4H-SiC, complex of a F-for-C substitution and a vanadium-for-Si substitution, 4H polytype, charge 0, spin 1, on the hexagonal site of Si and the quasi-cubic site of C, about Cs symmetry, nucleus: Si with 4 C at 1.86 to 1.89 Å, 3.05 Å from the atom with the most spin, mean of 2 alike
functional: DD-PBE0 on HSE06 geometries
net spin on the atom (in its Voronoi cell): 0.006 electrons

the gas-phase dissociation ZrH(iPr)3 → Zr(iPr)3 + H
functional: ωB97M-V//ωB97X-D3(BJ)
remark: not checked against measurements
bond dissociation energy at 0 K: 3.30 eV

Si nitride Si-N bond cleavage by HF2⁻ (SiF3-N(SiH3)2 cluster, aqueous phase), no further explicit solvent waters, etchant at 1 M, associative pathway
functional: DLPNO-CCSD(T)/CBS//B3LYP-D4 plus ωB97M-V/SMD solvation
remark: this method missed its lab check; with so few waters the separated reactants lie too high, so the etchant seems too reactive
Gibbs energy of the reactant complex relative to the separated reactants (25 °C): 28.0 kJ/mol
Gibbs energy of the first intermediate relative to the separated reactants (adduct, 25 °C): -35.7 kJ/mol
Gibbs energy of the second transition state relative to the separated reactants (Si-F forms and H transfer, 25 °C): 24.5 kJ/mol
Gibbs energy of the second intermediate relative to the separated reactants (adduct, 25 °C): -77.4 kJ/mol
Gibbs energy of the third transition state relative to the separated reactants (Si-N breaks, 25 °C): -72.4 kJ/mol
Gibbs energy of the product complex relative to the separated reactants (25 °C): -87.6 kJ/mol

monoclinic HfO2 in P21/c, Y–vacancy complex (Y_Hf–V_O), charge +1, on the O site with 3 Hf at 2.04 to 2.14 Å, atom: Hf with 6 O at 2.02 to 2.15 Å, 2.3 Å from the defect
functional: r2SCAN ΔSCF
remark: such values missed their lab check, which had only other elements; the frozen core may make Hf's shifts 10 to 20% too large
core-level Hf 4f binding-energy shift (relative to the perfect crystal): 0.42 eV
initial-state part of the Hf 4f shift (relative to the perfect crystal): 0.40 eV
final-state (screening) part of the Hf 4f shift (relative to the perfect crystal): 0.02 eV